Simulation summary

RPBE//rev-vdW-DF2 run on surface decomposition of MoO2(acac)2* to MoO(acac)2* + O* on Mo(321) bearing 5.4 Si adatoms per nm², 1.67 nm² cell, acac: acetylacetonate (remark: the clean surface was searched harder than the layer; it binds differently on the clean surface) finished: transition-state destabilisation relative to the clean surface, both energies referenced to the gas (positive = less stable) = 1.91 eV
rev-vdW-DF2 run on HCOOH* → CHOH* + O* on Ru(0001) precovered with 1.3 hfac nm⁻², 1.59 nm² cell, hfac: hexafluoroacetylacetonate (remark: this method missed its lab check on clean surfaces' barriers; the clean surface's cell may differ in width) finished: transition-state destabilisation relative to the clean surface, both energies referenced to the gas (positive = less stable) = 0.05 eV
rev-vdW-DF2 run on surface reaction SiH3CH3* → SiH2CH3* + H* on CsCl-type RuSi (110), Ru/Si-terminated, carrying 14.4 Si per nm² beforehand, simulation cell of 0.97 nm² in the surface plane (remark: this method missed its lab check on clean surfaces' barriers; it binds differently on the clean surface) finished: transition-state destabilisation relative to the clean surface, both energies referenced to the gas (positive = less stable) = 1.77 eV
optB88-vdW//rev-vdW-DF2 run on dissociation of adsorbed SiH3CH3 into SiH2CH3* and H* on Si-terminated CoSi2(111) bearing 5.4 CH3 per nm², simulation cell of 1.12 nm² in the surface plane (remark: the same calculation in rev-vdW-DF2 missed its lab check on clean surfaces' barriers; the surface itself rearranges; DFT didn't follow the whole path; it binds differently on the clean surface) finished: transition-state destabilisation relative to the clean surface, both energies referenced to the gas (positive = less stable) = -0.15 eV
RPBE//rev-vdW-DF2 run on the reaction N2O* → NO* + N* on Rh(111) precovered with 1.9 (EtCp) per nm², 1.57 nm² cell (remark: the clean surface's cell may differ in width) finished: transition-state destabilisation relative to the clean surface, both energies referenced to the gas (positive = less stable) = -0.15 eV
optB88-vdW//rev-vdW-DF2 run on dissociation of adsorbed SiH3Cl into SiH3* and Cl* on the Ni/Si-terminated (111) surface of NiSi at a Cp precoverage of 1.9 nm⁻², simulation cell of 1.54 nm² in the surface plane (remark: the same calculation in rev-vdW-DF2 missed its lab check on clean surfaces' barriers; the clean surface was searched harder than the layer; it binds differently on the clean surface; the clean surface's cell may differ in width) finished: transition-state destabilisation relative to the clean surface, both energies referenced to the gas (positive = less stable) = -0.42 eV
optB88-vdW//rev-vdW-DF2 run on dissociation step *SiH(CH3)3 → *SiH(CH3)2 + *CH3 on F/Ir(111) with 11.6 F atoms per nm² already on the surface, simulation cell of 1.03 nm² in the surface plane (remark: the same calculation in rev-vdW-DF2 missed its lab check on clean surfaces' barriers; only an estimate, as no saddle converged; the clean surface's value is doubtful; it binds differently on the clean surface) finished: transition-state destabilisation relative to the clean surface, both energies referenced to the gas (positive = less stable) = -2.12 eV
RPBE//rev-vdW-DF2 run on reaction Al(C2H5)3* → Al(C2H5)2* + C2H5* on Al-terminated γ-TiAl(110) precovered with 6.6 C2H5 per nm², simulation cell of 1.37 nm² in the surface plane (remark: the barrier may be too high, as the path starts above the reactants' lowest state; the saddle has no imaginary mode on a rigid slab; the surface itself rearranges; the layer rearranges into a higher form than its reference, and a lower one may exist; may include a further rebuilding of the surface; it binds differently on the clean surface) finished: transition-state destabilisation relative to the clean surface, both energies referenced to the gas (positive = less stable) = 5.42 eV
rev-vdW-DF2 run on reaction Al(CH3)* → Al* + CH3* on Al-terminated Al3Ta(110) precovered with 9.3 C per nm², simulation cell of 1.4 nm² in the surface plane (remark: this method missed its lab check on clean surfaces' barriers; the layer has a lower arrangement that the search missed; the surface itself rearranges; counts from the reactant's rearranged layer; the top may be too high, as its layer is in a higher form than the reactant's; the search may have missed a lower arrangement of the layer; may include a further rebuilding of the surface; it binds differently on the clean surface) finished: transition-state destabilisation relative to the clean surface, both energies referenced to the gas (positive = less stable) = -1.34 eV
r²SCAN+rVV10//rev-vdW-DF2 run on surface step SiH4* + Br* → SiH3* + HBr* on the Si-terminated (112) surface of tetragonal MoSi2 with 6.5 pre-adsorbed Br per nm², simulation cell of 1.24 nm² in the surface plane (remark: the same calculation in rev-vdW-DF2 missed its lab check on clean surfaces' barriers; the layer has a lower arrangement that the search missed; the surface itself rearranges; the layer rearranges into a higher form than its reference, and a lower one may exist) finished: transition-state destabilisation relative to the clean surface, both energies referenced to the gas (positive = less stable) = 1.35 eV
r²SCAN+rVV10//rev-vdW-DF2 run on reaction SiH3N(CH3)2* → N(CH3)2* + SiH3* on Si-terminated C54-TiSi2(111) precovered with 10.3 Cl per nm², simulation cell of 1.36 nm² in the surface plane (remark: the same calculation in rev-vdW-DF2 missed its lab check on clean surfaces' barriers; the layer has a lower arrangement that the search missed; the barrier may be too high, as the path starts above the reactants' lowest state; the surface itself rearranges; counts from the reactant's rearranged layer; the top may be too high, as its layer is in a higher form than the reactant's; may include a further rebuilding of the surface; DFT didn't follow the whole path; it binds differently on the clean surface; the clean surface's value is doubtful) finished: transition-state destabilisation relative to the clean surface, both energies referenced to the gas (positive = less stable) = 3.08 eV
rev-vdW-DF2 run on the reaction SiH3Cl* → SiH2Cl* + H* on Si-terminated TaSi2(10-12) precovered with 11.8 Si per nm², 1.53 nm² cell (remark: this method missed its lab check on clean surfaces' barriers; it binds differently on the clean surface) finished: transition-state destabilisation relative to the clean surface, both energies referenced to the gas (positive = less stable) = 1.03 eV
RPBE//rev-vdW-DF2 run on TiF2* dissociation into TiF* and F* on Al-terminated Al3Ti(110) with 10.7 preadsorbed C atoms per nm², simulation cell of 1.4 nm² in the surface plane (remark: the layer has a lower arrangement that the search missed; the saddle has no imaginary mode on a rigid slab; the surface itself rearranges; counts from the reactant's rearranged layer; the top may be too high, as its layer is in a higher form than the reactant's; may include a further rebuilding of the surface; the saddle is mainly another motion than the bond's breaking) finished: transition-state destabilisation relative to the clean surface, both energies referenced to the gas (positive = less stable) = -2.66 eV
r²SCAN+rVV10//rev-vdW-DF2 run on reaction Cu(dmap)2* → Cu(dmap)* + dmap* on Al-terminated θ-CuAl2(001) precovered with 1.1 dmap per nm², 1.83 nm² cell, dmap: 1-dimethylamino-2-propoxide (remark: the same calculation in rev-vdW-DF2 missed its lab check on clean surfaces' barriers; the surface itself rearranges; it binds differently on the clean surface; the clean surface's value is doubtful) finished: transition-state destabilisation relative to the clean surface, both energies referenced to the gas (positive = less stable) = 0.77 eV
r²SCAN+rVV10//rev-vdW-DF2 run on reaction Ru(tmm)(CO)3* → Ru(CH2C(CH)CH2)(CO)3* + H* on Al-terminated RuAl(100) precovered with 22.3 Ru per nm², 1.61 nm² cell, tmm: trimethylenemethane (remark: the same calculation in rev-vdW-DF2 missed its lab check on clean surfaces' barriers; the program warned about an electronic state; the search may have missed a lower arrangement of the layer; it binds differently on the clean surface) finished: transition-state destabilisation relative to the clean surface, both energies referenced to the gas (positive = less stable) = -4.96 eV
rev-vdW-DF2 run on cleavage of adsorbed SiH2I2 to adsorbed SiH2I plus adsorbed I on Ni-terminated δ-Ni2Si(100) (b < a < c) precovered to 22.9 Ni per nm², simulation cell of 1.05 nm² in the surface plane (remark: this method missed its lab check on clean surfaces' barriers; the saddle is mainly another motion than the bond's breaking; it binds differently on the clean surface; further bonds break past the saddle) finished: transition-state destabilisation relative to the clean surface, both energies referenced to the gas (positive = less stable) = 0.79 eV